compound, case, theory, remark, E_elec(products) − E_elec(reactants) [eV], "Gibbs reaction energy at 200 °C, all gases at 1 bar each [eV]", "Gibbs reaction energy at 300 °C, all gases at 1 bar each [eV]", "Gibbs reaction energy at 400 °C, all gases at 1 bar each [eV]"
"reaction of MoBr4 gas with 4 SiH(CH3)3 gas to form solid molybdenum, 4 SiBr(CH3)3(g) and 2 H2(g)", -, rev-vdW-DF2, "this method missed its lab check, putting depositions too far uphill", -3.17, -3.48, -3.53, -3.59
reaction Ru(C6H6)(chd)(g) + 12 (CH3)2NNH2(g) → Ru(s) + 12 CH3NCH2(g) + 12 HCN(g) + 19 H2(g), "chd: 1,3-cyclohexadiene", optB88-vdW//rev-vdW-DF2, "this method missed its lab check, putting depositions too far uphill", 19.49, -7.22, -11.61, -16.07
reaction Rh(acac)3(g) + 24 O3(g) → Rh(s) + 15 CO2(g) + 21/2 H2(g) + 24 O2(g), acac: acetylacetonate, r2SCAN+rVV10//rev-vdW-DF2, "this method missed its lab check, putting depositions too far uphill", -86.70, -104.17, -107.47, -110.73
reaction Ir(acac)3(g) + 9/8 AlH3(N(CH3)3)(g) → Ir(s) + 9/8 AlH2(acac)(g) + 15/4 CH3CHO(g) + 33/16 C2H4(g) + 9/8 HCN(g), acac: acetylacetonate, r2SCAN+rVV10//rev-vdW-DF2, "this method missed its lab check, putting depositions too far uphill", 3.12, -2.43, -3.47, -4.50